Formula  System  Method  Remark  Result
hydroxylated monoclinic HfO2(-111), with 2.3 terminal OH and 2.3 bridging OH per nm²  band of the bend of OH bonded to two Hf (mixed with the antisymmetric Hf-O stretch of O bonded to three Hf; the 3rd highest in wavenumber of 5 such; one mode per cell) at the reacting site after the step O-HfCl3* + H2O → O-HfCl2(OH)* + HCl (earlier: HfCl4 binds at O-H and loses Cl as HCl), 1.3 nm² cell  DFT (PBEsol)  not checked against measurements; the product may have lower forms; rough, from few k-points  IIR per cell (in-plane, x + y) 360 km/mol
amorphous InGaZnO4 (cooled at 270 K/ps)  Ga atom (bonded to 4 O; 3.87 Å from the defect) at interstitial H (charge +1; as a hydroxyl; nearest metals Ga at 2.3 Å, Ga at 2.7 Å, Zn at 2.7 Å, In at 2.8 Å and Zn at 3.0 Å)  LAK on r²SCAN geometries  such values missed their lab check; a learned potential made the glass  gallium-71 quadrupolar coupling C_Q -13.6 MHz
isolated neutral O–Hf atom pair  ΔE = E_pair − ΣE_atom, lowest electronic state identified  scalar-relativistic PBE0  not checked against measurements; lacks spin-orbit coupling, which matters here  pair potential V(r) at r = 0.8 Å 141.5 eV; pair potential V(r) at r = 0.9 Å 79.03 eV; pair potential V(r) at r = 1 Å 43.61 eV; pair potential V(r) at r = 1.1 Å 22.36 eV; pair potential V(r) at r = 1.2 Å 9.222 eV; pair potential V(r) at r = 1.3 Å 1.094 eV
amorphous ternary oxide containing indium and zinc in a mole ratio of 1 to 1  O atom (bonded to 1 In and 3 Zn at 1.98 to 2.09 Å), defect-free, melt-quenched sample 4  r2SCAN meta-GGA  such values missed their lab check; a learned potential made the glass; the sign means little, as η is near 1  ¹⁷O QCC (C_Q) 3.20 MHz; η (EFG) 0.99